Compound & Space group & System & Functional & Remark & Result \\
\hline
tetragonal ZrSiO$_{4}$ & I4$_{1}$/amd & N-N pair (N$_{O}$–N$_{O}$), charge -1, spin 1/2, about C1 symmetry, nucleus: Zr with 2 N at 2.04 to 2.26 Å and 6 O at 2.17 to 2.38 Å, 2.26 Å from the atom with the most spin & DFT-HSE06 & this charge is never the stable one; the isotropic part lacks core polarization & Zr-91 spin-dipolar hyperfine constant A$_{dip}$ (A∥ = A$_{iso}$ + 2A_dip) 0.50 MHz \\
amorphous indium gallium oxide with an atomic In:Ga ratio of 1:1 & - & O atom (bonded to 2 In and 1 Ga; 2.60 Å from the defect) at an O vacancy holding two H (charge 0; as two H on metals; the missing O was bonded to 3 In and 1 Ga; nearest metals In at 1.9 Å, In at 2.1 Å, Ga at 2.4 Å, In at 2.5 Å and In at 3.9 Å) & HSE06 on r2SCAN geometries & such values missed their lab check; a learned potential made the glass & ¹⁷O C_Q 4.97 MHz \\
hydroxylated monoclinic HfO2(001), with 7.6 bridging OH per nm², then modified (OH replaced by F: 5.7 per nm²) & - & recoil ejection of HfF from the surface, E$_{kick}$ = 16.4 eV away from the surface along its normal, on HfF as a whole incl. bridging ligands, single run, 4 Hf-O, 1 Hf-F and 1 F-Hf anchoring bonds, Hf 1.16 Å below the topmost atom, 1.06 nm² cell, 0 K & r2SCAN molecular dynamics & may be off, as the trajectory didn't conserve energy well & change in potential energy ΔU at t = 161.8 fs 11.01 eV; change in potential energy ΔU at t = 223.3 fs 11.95 eV \\
amorphous In-Ga-Zn oxide (In:Ga:Zn = 1:3:2) & - & O atom (neighbours Ga at 1.89 Å (which has 4 O), Zn at 1.93 Å (3 O), Ga at 1.96 Å (5 O); 2.99 Å from the defect) at an O vacancy (charge 0; the missing O was bonded to 2 Ga and 1 Zn; nearest metals Ga at 1.5 Å, Ga at 1.6 Å, Zn at 1.9 Å, Ga at 3.5 Å and Zn at 3.5 Å) & LAK with a full core hole on r2SCAN geometries & such values missed their lab check; a learned potential made the glass & E$_{onset}$(with defect) − E$_{onset}$(without defect) for the same atom's O K-edge absorption -0.68 eV; centre-of-gravity shift of the O K-edge absorption spectrum with respect to the same atom in the defect-free cell 0.11 eV \\
gas-phase reaction HfCp2Cl2 + SiH(OSiH3)3 → HfHCpCl2 + Si(OSiH3)3(cyclo[CHCHCHCHCH]) & - & second reactant: a molecular model of a hydride; surface modeled: silica & ωB97X-D3(BJ) & - & Hf-H distance (new bond, first product) 1.83 Å; Mayer bond order of the first product's new hafnium–hydrogen bond 0.97; Hirshfeld atomic charge of hafnium in product 1 0.54 e; length of the newly formed Si–C bond in the second product 1.87 Å; Mayer bond index for the Si-C bond formed in the second product 0.98; net charge on the second product's reaction-site silicon from Hirshfeld population analysis 0.56 e \\
gaseous Ga(C5Me5)Me2 & - & name: dimethyl(pentamethylcyclopentadienyl)gallium & binary-encounter-Bethe (BEB) theory on G0W0 levels//ωB97X-D3(BJ) & not checked against measurements & k$_{iz}$ (Maxwellian, T$_{e}$ = 2 eV) 1.7e-15 m³/s; k$_{iz}$ (Maxwellian, T$_{e}$ = 3 eV) 1e-14 m³/s; k$_{iz}$ (Maxwellian, T$_{e}$ = 5 eV) 5.7e-14 m³/s; k$_{iz}$ (Maxwellian, T$_{e}$ = 10 eV) 2.7e-13 m³/s \\
GaAlAs$_{2}$ (space group P-4m2) in which Cd replaces 6.25% of the Ga atoms (6.8×10²⁰ cm⁻³) & - & atomically ordered alloy, neutral dopants on a regular lattice, r2SCAN cell of the dopant-free crystal, SOC off & HSE06 on r2SCAN geometries & this method missed its lab check & optical mass for E ∥ c in the rigid-band model of the undoped crystal at matched hole density 0.467 mₑ; optical effective mass perpendicular to the c axis of the undoped host in the rigid-band approximation at the same hole concentration 0.471 mₑ \\
CoSi2 & Fm-3m & randomly placed Ar atoms on Co sites, 2.9 per 100 lattice sites, or 9% of the Co sites & DFT-PBEsol & many defects may have changed form on relaxing & typical Ar–Ar nearest-neighbor distance 4.93 Å; typical separation of Ar from its nearest Co neighbour 3.40 Å; typical separation of Ar from its nearest Si neighbour 2.56 Å; typical Co–Co nearest-neighbor distance 3.74 Å; typical separation of Co from its nearest Si neighbour 2.23 Å; typical Si–Si nearest-neighbor distance 2.52 Å \\
F-43m GaAs containing 3.4×10²⁰ cm⁻³ of Zr_Ga defects (1.56% of Ga sites) & - & regularly spaced neutral dopants, constrained to the pristine r2SCAN cell, no SO coupling & TASK on r2SCAN geometries & not checked against measurements & root-mean-square matrix element for electron scattering by dopants, multiplied by the cell volume, at wavevector transfer 0.96 Å⁻¹ and 0.43 eV from the band edge 59 eV Å³ \\
polar orthorhombic (Pca21) Hf$_{0.75}$Zr$_{0.25}$O$_{2}$ with Ge on 6.25% of the cation sites & - & zero stress, single Hf$_{23}$Zr$_{7}$Ge$_{2}$O$_{64}$ SQS cell, homogeneous polarization switching with polar and spacer layers interchanged & DFT (LDA) & not checked against measurements; another path to the same state is lower & transition-state energy for polarization switching, relative to the initial polar state 85.8 meV per formula unit \\
the reaction TiI4(g) + 6 SiHCl3(g) → TiSi2(s) + 4 SiCl3I(g) + 6 HCl(g) & - & - & ωB97M(2) with measured sublimation enthalpies and rev-vdW-DF2's formation energy of the solid & the same calculation in ωB97M-V missed its lab check & heat of reaction at 298 K (ΔH) 4.58 eV \\
B substituting for Si at the Σ5 (310)[001] symmetric tilt grain boundary in diamond-cubic Si & - & substituting on the most compressed Si site, charge -1, one solute atom per 0.94 nm² & DFT-r2SCAN & not checked against measurements; no finite-size charge correction & segregation energy from substitutional solution in bulk silicon (negative when the solute is bound) -0.19 eV \\
ZnO:Br (P6_3mc, N_Br = 5.9×10²⁰ cm⁻³, substitutional on 1.39% of the O sublattice) & - & regularly spaced neutral dopants, constrained to the pristine r2SCAN cell, no SO coupling & DFT-r2SCAN & not checked against measurements & ΔE$_{V}$ on doping (host-core aligned) -0.003 eV; spectral weight P$_{Km}$(k) of the valence band edge state 96 %; proportion of the VBM wavefunction residing on Br 0.1 %; doping-induced conduction band edge shift (aligned at the host cores) 0.005 eV; fraction of spectral weight preserved at the conduction band edge 99 %; Br-projected weight of the conduction-band edge 0.5 % \\
Ti(CH3)2Cp2 adsorbed on N/Ti-terminated TiN(100) & - & - & r2SCAN+rVV10//rev-vdW-DF2 & the same calculation in rev-vdW-DF2 missed its lab check & E$_{ad}$ (negative = bound) -1.08 eV; formation energy, ΔE$_{form}$, using solid Ti, CH$_{4}$ gas and H$_{2}$ gas as references 11.66 eV \\
theta-Al$_{2}$O$_{3}$ & C2/m & Mg-Ga pair (Mg$_{Al}$–Ga$_{Al}$), charge +1, spin 1, on the Al site with 4 O at a mean 1.77 Å and the Al site with 6 O at a mean 1.93 Å, about C1 symmetry, nucleus: O with 2 Al at 1.83 to 1.97 Å and 1 Mg at 2.12 Å, with the most spin & DD-PBE0 on HSE06 geometries & - & a$_{iso}$(¹⁷O) -29.1 MHz; A$_{dip}$(¹⁷O) (A∥ = A$_{iso}$ + 2A_dip) -64.7 MHz; nuclear quadrupole coupling constant of ¹⁷O -15.0 MHz; integrated spin magnetization in the atom's Voronoi volume 0.864 electrons \\
one additional C atom incorporated in an amorphous Ti$_{35}$Si$_{22}$N$_{43}$ matrix & - & single configuration, highest saddle point along the easiest infinite (percolating) pathway, Si/Ti/Ti neighbours at 1.77/1.94/1.98 Å, no zero-point correction & DFT-r2SCAN & not checked against measurements; a most stable site has a host atom moved to another place, and a lower one may have been missed; for H in metallic glasses such barriers are mostly above the measured ones; a learned potential made the glass & activation energy for diffusion 3.13 eV \\